Calculated properties

We ran PET-OMat-S (machine-learned potential) on ZnCd5STe5 (Pmm2) and found that its V/N is 33 A^3/atom.